Compound	Symmetry	Functional	Remark	Surface energy [J/m2]
(21$\bar{3}$4) Sc$_{3}$RhO$_{6}$ surface	R$\bar{3}$	r2SCAN	-	1.53
(110) antiperovskite Sr$_{3}$SnO surface	-	r2SCAN+rVV10	-	0.85
(0001) LaO surface	P$\bar{3}$m1	r2SCAN	-	0.52
(001) BaZr$_{4}$N$_{6}$ surface	P2$_{1}$/m	r2SCAN	may be polar	1.83